Calculated properties

Calculations on an O atom (bonded to 1 In, 1 Ga and 1 Zn; 3.98 Å from the defect) at interstitial H (charge -1; as H on metal; nearest metals Zn at 1.7 Å, Zn at 1.7 Å, Ga at 2.2 Å, In at 2.8 Å and In at 3.0 Å) in amorphous InGaZnO4 with HSE06 on r²SCAN geometries (remark: such values missed their lab check; a learned potential made the glass; usually not the lowest form at this charge) yield a ¹⁷O C_Q of 4.95 MHz.